Calculated properties

Ca<sub>5</sub>SnGeTe<sub>3</sub> [Amm2, #38]
functional: r2SCAN
formation energy: -1.42 eV/atom

Li2Zn4W4SiO16F6 [C2/m]
functional: r²SCANh
formation energy: -2.46 eV/atom